Simulation summary

crystal & symmetry & system & theory & remark & result \\
\hline
gaseous SiF2ClBr & - & name: bromochlorodifluorosilane & B2GP-PLYP-D3(BJ)//ωB97X-D3(BJ) & not checked against measurements & EA (adiabatic) 0.66 eV; vertical detachment energy of the anion 2.81 eV \\
bare C54-TiSi2(001) & - & C atom (bonded to H, 2 C and Ru; one of 4 alike) of intact adsorbed RuCp2, coverage 0.64 per nm² & RPBE ΔSCF on r2SCAN+rVV10 geometries & not checked against measurements; the thin slab distorts; the surface is metastable, as it has a lower form; partly dissociated, with a bond stretched by over 18% & work-function-corrected C 1s BE shift (adsorbate-free surface Φ added) relative to C bonded to H, 2 C and Ru in gas-phase Ru(C5H5)2 -1.54 eV \\
gas-phase reaction TiCp(NMe2)3 + H2O → TiCp(NMe2)2(OH) + HNMe2 & - & - & CCSD(T)//PBE0-D3(BJ) & not checked against measurements; the barrier from the reactants' complex may be much higher & enthalpy of activation, ΔH‡, at T = 298 K for a single step, with separated reactants as the zero of enthalpy 24.8 kJ mol⁻¹ \\
hydroxylated m-HfO$_2$(-111) slab with 2.3 singly coordinated and 2.3 bridge-bonded OH groups per nm² of surface & - & Si atom (in C4H12NSi; bonded to N and 2 C, and to O of the surface) of the adsorbed product of the step O-H* + SiMe2(NMe2)2 → O-SiMe2(NMe2)* + HNMe2, surface concentration Γ = 0.76 nm⁻² & r2SCAN ΔSCF on r2SCAN+rVV10 geometries & not checked against measurements; the product may have lower forms & ΔE$_b$(Si 2p3/2) vs. gas-phase (CH3)2Si[N(CH3)2]2 (Si bonded to 2 N and 2 C) 0.08 eV; initial-state part of the Si 2p3/2 shift (relative to Si bonded to 2 N and 2 C in gaseous SiMe2(NMe2)2) 1.08 eV; final-state (screening) part of the Si 2p3/2 shift (relative to Si bonded to 2 N and 2 C in gaseous SiMe2(NMe2)2) -1.00 eV \\
F-terminated α-cristobalite SiO$_2$(101) (4.9 F nm⁻²) & - & etch step (*O)3SiF + CF4(g) → (*O)2SiF2 + *OCF3 (CF4 breaking the Si-O back bond), computational cell spanning 1.63 nm² in the surface plane & r2SCAN+rVV10 & this method missed its lab check on barriers & intrinsic activation barrier (referenced to the adsorbed reactants) 3.37 eV; energy of the transition state with respect to the infinitely separated reactants 3.13 eV; E$_a$ (reverse) 2.75 eV; overall forward barrier (maximum energy rise between any two states in reaction order) 3.37 eV \\
beta-Si$_3$N$_4$ & - & interstitial oxygen complexed with a boron-for-silicon substitution, in the q = -1 charge state & r²SCAN & - & net atomic charge from Bader analysis for one N atom 0.9 Å from the center of the defect -1.47 e; net atomic charge from Bader analysis for one N atom 1.8 Å from the center of the defect -2.25 e; net atomic charge from Bader analysis for one Si atom 2.2 Å from the center of the defect 3.10 e; net atomic charge from Bader analysis for one N atom 2.2 Å from the center of the defect -2.25 e; net atomic charge from Bader analysis for one Si atom 2.4 Å from the center of the defect 3.08 e; net atomic charge from Bader analysis for one Si atom 2.6 Å from the center of the defect 3.08 e \\
bare Co(0001) & - & ordered monolayer of the carboxylic acid C9H18O2 (R-COOH → RCOO* + ½ H2, R = octyl), 4.76 molecules per nm², 1 per cell & rev-vdW-DF2 & this kind of calculation missed its lab check; such changes were mostly too negative & overlayer-induced change in work function ΔW -1.68 eV \\
SiH$_2$Cl$_2$ on a NiSi(010) surface terminated by both Ni and Si atoms (indexed with b < a < c) & - & - & optB88-vdW//rev-vdW-DF2 & the same calculation in rev-vdW-DF2 missed its lab check & adsorption energy, with more negative values meaning stronger binding -0.86 eV; ΔE$_{form}$ with HCl, SiH$_4$ and H$_2$ gases as the energy reference -2.51 eV \\
neutral Si atom interacting with a neutral Ar atom in vacuum & - & stationary Si atom bombarded by Ar at the stated lab energy, classical treatment, repulsive wall only, lowest state found & scalar-relativistic r2SCAN & not checked against measurements & nuclear stopping cross-section S$_n$(E) at E = 242 eV 394 eV Å²; nuclear stopping cross-section S$_n$(E) at E = 727 eV 625 eV Å²; nuclear stopping cross-section S$_n$(E) at E = 2422 eV 900 eV Å²; nuclear stopping cross-section S$_n$(E) at E = 7267 eV 1140 eV Å² \\
bare p(2x2) Si(100) slab with buckled Si–Si dimers & - & band of the N-C stretch of CH2 bonded to C and N (mixed with the N-C stretch of CH3 bonded to N; the higher in wavenumber of 2 such; 2 modes per cell) at the reacting site after the step Hf(NEtMe)4 → Hf(NEtMe)3* + NEtMe*, cell covering 1.2 square nanometres & PBEsol & the product may have lower forms & mean bond length ⟨r⟩ of the stretching bonds 1.450 Å \\
interstitial C at the coincidence interface of Pnma NiSi(010) with Ta-terminated WC-type TaN(0001) & - & site of lowest segregation energy, one solute atom per 1.42 nm², near-coincidence match of 5:19 surface cells, in-plane rotation 7.4°, misfit accommodated by straining TaN 3.5% and -3% & r²SCAN & an idealized interface, with no sites tried inside the TaN & shortest C–Si interatomic distance involving the solute 1.88 Å; shortest C–Ni interatomic distance involving the solute 1.88 Å; shortest C–Ta interatomic distance involving the solute 2.08 Å; Bader charge on the C solute atom -1.90 e; site volume of the C solute from Voronoi tessellation 9.4 Å3 \\
aqueous-phase reaction between H$_2$O$_2$ and Ga(OH)$_2$(NH$_2$)(H$_2$O) forming Ga(OH)$_2$(ONH$_2$)(H$_2$O) and H$_2$O & - & 1 molar in pure water, molecules treated as undissociated, explicit solvent omitted & DLPNO-CCSD(T)/CBS//B3LYP-D4 plus ωB97M-V/SMD solvation & checked against only a few measurements & G(products) − G(reactants) at 25 °C -76.9 kJ mol⁻¹ \\
WS$_2$/MoS$_2$/MoS$_2$ heterotrilayer (top to bottom) with stacking order AbA BaB AbA & - & bottom-up stacking notation, uppercase anions, strained into a commensurate 1×1 cell & r2SCAN+rVV10 & not checked against measurements & layer-projected weight of the conduction band minimum (CBM) on layer 2 from the bottom 100 %; layer-projected weight of the conduction band minimum (CBM) on layer 3 from the bottom 0.00 % \\
the reaction TaBr5* + Al* → TaBr4* + AlBr* on Al-terminated Al3Ta(110) & - & - & RPBE//rev-vdW-DF2 & this method puts whole depositions too far uphill; the surface itself rearranges & reaction energy with each species adsorbed separately -0.83 eV \\
gas-phase ligand-exchange reaction InCl$_3$ + AlH(CH$_3$)$_2$ → InHCl$_2$ + Al(CH$_3$)$_2$Cl & - & - & r2SCAN-D4//ωB97X-D3(BJ) & not checked against measurements & ΔH of reaction at 298 K -87.9 kJ mol⁻¹ \\
Al$_3$Ti(103) surface & I4/mmm, no. 139 & outer planes as cut: Ti/Al/Al/Al at depths of 0.0/0.6/1.1/1.7 Å, axes: 3.8 × 3.8 × 8.6 Å & r2SCAN+rVV10//rev-vdW-DF2 & not checked against measurements & electron work function 3.43 eV \\
5-layer stack of BN in Ab Bc Ab Ba Cb stacking & - & registry given bottom first, anions in caps & HSE06 on r2SCAN+rVV10 geometries & not checked against measurements & V_2 − V_1 (mean electrostatic potential at each layer's atoms, layers numbered from the bottom) 129.6 mV; V_3 − V_2 (mean electrostatic potential at each layer's atoms, layers numbered from the bottom) -111.4 mV; V_4 − V_3 (mean electrostatic potential at each layer's atoms, layers numbered from the bottom) -4.9 mV; V_5 − V_4 (mean electrostatic potential at each layer's atoms, layers numbered from the bottom) -132.0 mV \\
gas-phase dissociation Ti(NMe2)2(OH) → Ti(NMe2)2 + OH & - & - & PBE0-D3(BJ)//ωB97X-D3(BJ) & not checked against measurements & 0 K bond dissociation energy 5.10 eV \\
W substituting for Hf at the 180° domain wall on (010) in ferroelectric orthorhombic (Pca2_1) HfO$_2$ & - & same tetragonal distortion in both domains, no polar-layer offset, q = +2, defect at nonpolar parent coordinates (0, 0, 0), 53 Å² of DW per defect, DW motion without O leaving its cation tetrahedron & PBEsol on r2SCAN+rVV10 geometries & not checked against measurements; uncorrected for its images' field, which can attract the wall & energy barrier for the domain wall to step through the defect in the easier direction 0.440 eV; barrier to the wall stepping through the defect in the less favourable direction 0.663 eV; overall DW propagation barrier across the defect site (easier direction) 0.811 eV; overall barrier to wall passage through the defect, higher-barrier direction 0.812 eV \\
LiMo$_6$S$_8$ & R-3, no. 148 & r2SCAN-relaxed structure & HSE06 + Boltzmann transport with a constant mean free path & not checked against measurements & three-axis-averaged transverse orbital Δρ/ρ(0) at Bℓ = 100 T nm (ℓ the mean free path) 2.4 %; three-axis-averaged transverse orbital Δρ/ρ(0) at Bℓ = 1000 T nm (ℓ the mean free path) 48 %; orbital Δρ$_∥$/ρ$_0$ averaged over three axes at Bℓ = 100 T·nm 1.6 %; orbital Δρ$_∥$/ρ$_0$ averaged over three axes at Bℓ = 1000 T·nm 31 % \\
clean AlN(10-10) surface & - & surface Al atom (bonded to 3 N, and to Cl of the adsorbate; level with the adsorbate-free surface's top heavy atom; Al-N 1.79 to 1.92 Å, Al-adsorbate Cl 2.51 Å) beside reacted AlCl3 (split into AlCl2 (on Al and N) and Cl (on Al)), surface concentration Γ = 1.08 nm⁻² & PBEsol ΔSCF on r2SCAN+rVV10 geometries & its lab check passed, but had no case like this; its calibration, in a metal, may not carry over; other products may be lower & Al 2p3/2 XPS peak position on a binding-energy scale zeroed at the adsorbate-free surface's vacuum level and calibrated with one measured line 78.17 eV \\
(01-12) GaF$_3$ at the fivefold site & - & reaction Ga(hfac)2* + F* → Ga vacancy + GaF(hfac)2(g) at a top Ga atom (originally bonded to 5 F), simulation cell with a 2.01 nm² cross-section parallel to the surface & rev-vdW-DF2//r2SCAN+rVV10 & not checked against measurements; a state may be metastable & desorption energy (E$_{des}$) of the etch product 2.67 eV \\
rutile GeO$_2$ & - & germanium vacancy, charge 0, spin 1, about Cs symmetry, nucleus: O with 1 O at 1.23 Å, part of the defect and with the most spin & HSE06 & a lower, rearranged state exists; the state is in doubt; the ground state is unsure & isotropic hyperfine interaction with the oxygen-17 nucleus -56.6 MHz; axial component of the ¹⁷O hyperfine tensor, (A∥ − A$_{iso}$)/2 58.3 MHz; ¹⁷O quadrupole coupling constant -7.66 MHz; quadrupole asymmetry parameter 0.45; ∫(ρ↑ − ρ↓) dV over the atom's Voronoi cell 1.208 electrons; site-projected net spin of s character (PAW sphere) 0.020 electrons \\
amorphous Ga2O3 & - & O atom (bonded to 3 Ga at 1.85 to 1.99 Å) (the higher in coupling of 2 such), defect-free, quenched sample 3 & HSE06 on r2SCAN geometries & such values missed their lab check; a learned potential made the glass & nuclear quadrupole coupling constant C_Q of ¹⁷O 4.89 MHz \\
CF$_2$C(O)CHC(CF$_3$)O adsorbed on the Ru(0001) surface & - & - & RPBE//rev-vdW-DF2 & the same calculation in rev-vdW-DF2 missed its lab check & energy of formation from H$_2$O(g), CH$_4$(g), HF(g) and H$_2$(g) 10.92 eV \\
rupture of the Ga–O linkage in [Ga(OH)$_3$-OSi(OH)$_3$]⁻, a cluster model of gallium silicate, on reaction with HF$_2$⁻ under aqueous conditions & - & 3 additional explicit water molecules, 1 M etchant, pathway in which the metal first binds the incoming group & LC-ωPBE-D3(BJ)/SMD//B3LYP-D4 & this method missed its lab check; continuum solvation is poor at so high a charge; the metal has fewer neighbors than in many solids, so may react far more easily than its film; the metal may hold too few waters; ωB97M-V's barriers on metals are below measured ones; forms with a further bridge, which can be much lower, were left out & maximum Gibbs energy rise from the reactants or any minimum to a later transition state at 25 °C 44.9 kJ mol⁻¹; log10 of the Eyring rate constant per bond (s⁻¹) at 25 °C and 1 M etchant 4.9 \\
NbSi$_2$ & P6$_2$22, no. 180 & chemical (antisite) disorder, direction-averaged, atomic motion neglected, long-range order 0.50, ordered limit 1, random limit 0 & r2SCAN + Kubo-Greenwood on PBEsol geometries & not checked against measurements; the lattice partly rebuilt itself on relaxing; not fully relaxed & residual resistivity ρ$_0$ 208 μΩ·cm \\
interstitial F in amorphous InGaZnO4 of low density (4.75 g/cm³) & - & at a site where it rests at charge -1 as a fluoride ion, with F bonded to In at 2.16 Å, In at 2.24 Å, Fermi level at the conduction band minimum, against ½F2 & HSE06 & a learned potential made the glass; not checked against measurements; one site in one model & charged-state formation energy (q = -1) -3.35 eV \\
clean (110) facet of W & - & reaction [C5H14NSi]* + SiH2I2 → I* + [C5H14NSi]SiH2I* at a full inhibitor layer of (dimethylamino)trimethylsilane (bound by SiMe3(NMe2) → SiC5H14N* + ½ H2; 2.0 per nm²), cell footprint 1.48 nm² & optB88-vdW//r2SCAN+rVV10 & not checked against measurements; a product has no bond to the surface, and might desorb; other bonds change too & ΔE$_{rxn}$ (separated reactants → adsorbed products) -1.98 eV \\
In-Ga-Zn oxide (amorphous, 10:1:1 metal atomic ratio) & - & O atom (neighbours In at 2.07 Å (which has 5 O), In at 2.15 Å (6 O), In at 2.19 Å (6 O)), defect-free, melt-quenched sample 2, broadened by 1 eV, energy scale aligned to the experimental peak of ZnO & r2SCAN with half a core hole & such values missed their lab check; a learned potential made the glass & O K-edge absorption onset at a cross section of 0.25 Mb 530.87 eV; center of mass of the O K-edge XAS spectrum between 528 and 548 eV 538.23 eV; O K-edge XANES peak energy (peak 1 of 3) 533.6 eV; hν at the 2nd of 3 O K-edge absorption maxima 539.0 eV; O K-edge absorption peak energy (3rd of 3 peaks) 541.3 eV \\
CH$_3$CH$_2$CH$_2$ on Si/Ti-terminated Ti$_5$Si$_3$(0001) & - & - & optB88-vdW//rev-vdW-DF2 & the same calculation in rev-vdW-DF2 missed its lab check; the program warned about an electronic state & reaction energy of formation from gaseous CH$_4$ and gaseous H$_2$ 0.35 eV \\
individual Ir atom on the (0001) surface of Ti & - & - & RPBE & the same calculation in r2SCAN+rVV10 missed its lab check on barriers & ΔE$_{hop}$, easy direction 0.293 eV \\